DFT results

Within RPBE at r2SCAN's lattice, C on O's site next to N on O's site in α-Al2O3 (R-3c) (charge -1, C1 symmetry, local vibrational mode: the only one) (remark: its lab check passed, but had no case like this) is found to have a harmonic vibrational frequency of 990 cm-1.
The band of the O-H stretch of weakly hydrogen-bonded OH bonded to Si (one mode per cell) at the reacting site after the step O-H* + SiH3(NiPr2) → O-SiH3* + HNiPr2 on hydroxylated α-cristobalite SiO$_{2}$(101) (single silanols, 4.9 OH/nm²) (A$_{cell}$ = 1.6 nm²) was studied in rev-vdW-DF2 (remark: such values missed their lab check in r2SCAN+rVV10; the product may have lower forms), where its harmonic frequency equals 3617 cm-1.
Within PBEsol at r2SCAN's lattice, C in an interstitial position in baddeleyite-type hafnium oxide (charge +4, C1 symmetry, local vibrational mode: the 2nd highest of 4) (remark: its lab check passed, but had no case like this; the structure may be metastable in r2SCAN) is found to have a harmonic vibrational frequency of 1009 cm-1.
Ge substituting for Si next to C substituting for Si in beta-silicon nitride (charge +1, C1 symmetry, local vibrational mode: the highest of 2) was studied in RPBE at r2SCAN's lattice, where its harmonic vibrational frequency equals 1270 cm-1.
Within r2SCAN+rVV10, the band of the bend of SiH bonded to three Si (10 modes per cell) at the reacting site before the step Si-H* + Hf(NEtMe)4 → Si-Hf(NEtMe)3* + HNEtMe on hydrogen-terminated silicon (111) with one hydrogen atom on every surface atom (A$_{cell}$ = 1.2 nm²) is found to have a harmonic freq. (intensity-weighted avg.) of 627 cm-1 and a harmonic wavenumber with deuterium substituted for hydrogen of 467 cm-1.
B on Ga's site in wurtzite GaN (P63mc) (charge 0, C3v symmetry, local vibrational mode: the 3rd highest of 4, 2-fold degenerate, in a phonon gap) was studied in HSE06 at r2SCAN's lattice (remark: its lab check passed, but had no case like this), where its harmonic vibrational frequency equals 456 cm-1.
A gain peak (mostly the umbrella of CH3 bonded to Si) in the infrared difference spectrum (after less before, reacting groups only, field normal to the surface, 20 cm-1 line width) of the step Si-H* + SiMe3(NMe2) → Si-SiMe3* + HNMe2 on 4H-SiC(0001) slab with one H adsorbed on every first-layer Si atom (A$_{cell}$ = 1.0 nm²) was studied in r2SCAN+rVV10 (remark: the product may have lower forms), where its harmonic frequency equals 1272 cm-1.